DFT results

According to HSE06+D3(BJ), a neutral Se vacancy (6-fold site) in HfSe5 (Cmcm) (36-atom cell) has a calculated maximum gap around the Fermi energy of 1.070 eV and a calculated highest occupied to lowest unoccupied eigenvalue gap of 1.070 eV.
According to DFT (r2SCAN), a L12 FePd₃(311) slab (3.5 Å film) has a calculated band gap of 0.0 eV. Measurements on bulk FePd3 (Pm-3m) find a band gap of 0 eV (a metal, no gap).
At the HSEsol level, LiInSe2 (R-3m) shows a calculated band gap of 1.5 eV. Measurements on LiInSe2 (Pna21) find a band gap of 2.85 eV.
According to SG4, Ga2TaNbO8 (P2) (remark: doubtful: it includes the strain energy of another functional's geometry) has an alloy formation enthalpy from the P2/c parent compounds GaTaO₄ and GaNbO₄ of -0.134 meV/atom.
According to v2-sregTM, a neutral titanium-on-arsenic antisite defect (next to 3 Ti and 3 Zr) in Zr₃TiSb₂As₂ (P3m1) (32-atom cell) has a mean density of states in a window of roughly ±0.4 eV centred on E_F of 0.569 states/eV per atom.
According to DFT (PBEsol), a neutral scandium-site vacancy in ScMnPt₂ (P4/mmm) (32-atom cell, from the pure elements) has an E_form of 3.5 eV.
At the MACE-MPA-0 (machine-learned potential) level, a SrMg₄(110) slab (I4/m) (15.2 Å film) shows a surface energy σ of 0.6 J/m².
At the DFT (PBEsol) level, a Co₄PtNi₈(100) slab (C2/m) (7.8 Å film) shows a magnetic moment per atom of 1.0 μB/atom.